With PBEsol+SOC, we obtain for C2 Si2 Ti1 W3 (P3m1) a DOS near EF (about ±0.2 eV) of 0.459 states/eV per atom.
Calculations on Ca1 Cu1 O2 (P4/mmm) ([110] axis strained uniaxially by +0.75%) with HSE06 yield a DOS near EF (about ±0.2 eV) of 0.140 states/eV per atom, an E(ε) − E(0) of 0.694 meV per atom and a uniaxial stress σ (positive in tension) of 2.532 GPa.
Calculations on FeSi2 (iron disilicide) (Fm-3m) with HSEsol yield a DOS near EF (about ±0.2 eV) of 0.680 states/eV per atom and a Fermi-surface average of vF of 5.381 10⁵ m/s.
Calculations on ZrTa2VSi2 (Cm) with r2SCAN+SOC yield a DOS near EF (about ±0.2 eV) of 0.683 states/eV per atom.
With r2SCAN, we obtain for MgScTi2N (P4/mmm) a DOS near EF (about ±0.2 eV) of 0.595 states/eV per atom, an orientationally averaged unscreened plasma frequency of 3.497 eV, an intraband plasma energy for polarisation parallel to the basal plane of 3.434 eV, a Drude plasma energy ħω_p along the c axis of 3.621 eV, a ρ × λ (directional average) of 14.34 10⁻¹⁶ Ω m² and a resistivity–mean free path product in the basal plane of 14.52 10⁻¹⁶ Ω m².
Calculations on Fe1 Ni1 Pt1 (I4mm) ((110) biaxial strain, ε = +2.4%) with AM05 yield a DOS near EF (about ±0.2 eV) of 0.828 states/eV per atom, a Fermi-surface average of vF of 3.936 10⁵ m/s, a DOS spin polarization near EF of -50.72 % and a highest spin magnetic moment among all atomic sites of 2.885 Bohr magnetons.
With rVV10, we obtain for 1T-vanadium diselenide (P-3m1) ([0001] axis strained uniaxially by +1%) a DOS near EF (about ±0.2 eV) of 0.530 states/eV per atom, a Fermi-surface average of vF of 2.884 10⁵ m/s, a DOS spin polarization near EF of 4.63 %, a highest spin magnetic moment among all atomic sites of 0.820 Bohr magnetons, an E(ε) − E(0) of 0.272 meV per atom and a uniaxial stress σ (positive in tension) of 0.358 GPa.
Calculations on Ca1 Ir2 Zr2 (I4/mmm) ((001) biaxial strain, ε = -1.5%) with mBEEF yield a DOS near EF (about ±0.2 eV) of 0.657 states/eV per atom, an E(ε) − E(0) of 4.831 meV per atom and a ⟨σ∥⟩ (tension positive) of -2.541 GPa.
With PBEsol, we obtain for F5 Fr2 Rh1 (P4/mmm) (biaxially strained by -3% in the (001) plane, cell otherwise fixed) a DOS near EF (about ±0.2 eV) of 0.788 states/eV per atom, a DOS spin polarization near EF of -19.38 %, a highest spin magnetic moment among all atomic sites of 0.120 Bohr magnetons, an E(ε) − E(0) of 5.937 meV per atom and a ⟨σ∥⟩ (tension positive) of -1.514 GPa.
With optB86b-vdW, we obtain for Nb1 W3 (Immm) (pressure: 8 GPa) a DOS near EF (about ±0.2 eV) of 0.388 states/eV per atom and a Fermi-surface average of vF of 7.970 10⁵ m/s.
With OFR2, we obtain for Ag1 Al5 Ni4 (P4/mmm) a DOS near EF (about ±0.2 eV) of 0.365 states/eV per atom.
With SCAN, we obtain for Al3 As1 In1 N3 (R3m) a DOS near EF (about ±0.2 eV) of 0.117 states/eV per atom.
Calculations on Rh2In3 (P-3m1) (at 8 GPa) with PBEsol yield a DOS near EF (about ±0.2 eV) of 0.606 states/eV per atom.
Calculations on In2 Mg1 (P-62m) with HSE06 (remark: doubtful) yield a DOS near EF (about ±0.2 eV) of 0.469 states/eV per atom.
Calculations on Ag1 La1 Y1 (Cmcm) (in the MgLaY lattice) with r2SCAN yield a DOS near EF (about ±0.2 eV) of 1.179 states/eV per atom.
With r2SCAN, we obtain for Co3 Ga2 Ge1 (Cmmm) a DOS near EF (about ±0.2 eV) of 0.343 states/eV per atom, a DOS spin polarization near EF of 25.52 % and a highest spin magnetic moment among all atomic sites of 0.756 Bohr magnetons.